Calculated properties

Q: What does r2SCAN give for Bi1 O4 Y1 [P2<sub>1</sub>/c] (absolute temperature 300 K)?
A: The lattice contribution to the thermal conductivity along a within one grain of size 100 nm is 1.6 W/(m·K), the single-grain lattice thermal conductivity κ<sub>l</sub> (b axis, 100 nm grain) is 2.2 W/(m·K) and the single-grain lattice thermal conductivity κ<sub>l</sub> (c axis, 100 nm grain) is 2.4 W/(m·K).

Task: estimate the r2SCAN+rVV10 result for Cl14 Fe1 Zr6 [Cmce] (absolute temperature 300 K).
Answer: lattice contribution to the thermal conductivity along a within one grain of size 100 nm 1.0 W/(m·K), single-grain lattice thermal conductivity κ<sub>l</sub> (b axis, 100 nm grain) 0.85 W/(m·K) and single-grain lattice thermal conductivity κ<sub>l</sub> (c axis, 100 nm grain) 1.1 W/(m·K)

Q: What does r2SCAN give for FeP4 [C2221] (at 600 K)?
A: The lattice contribution to the thermal conductivity along a within one grain of size 100 nm is 13 W/(m·K), the single-grain lattice thermal conductivity κ<sub>l</sub> (b axis, 100 nm grain) is 11 W/(m·K) and the single-grain lattice thermal conductivity κ<sub>l</sub> (c axis, 100 nm grain) is 10 W/(m·K).

Q: What does r2SCAN give for Al4 C1 N2 O1 [I-42m] (absolute temperature 300 K)?
A: The lattice contribution to the thermal conductivity along a within one grain of size 100 nm is 47 W/(m·K), the single-grain lattice thermal conductivity κ<sub>l</sub> (b axis, 100 nm grain) is 47 W/(m·K) and the single-grain lattice thermal conductivity κ<sub>l</sub> (c axis, 100 nm grain) is 44 W/(m·K).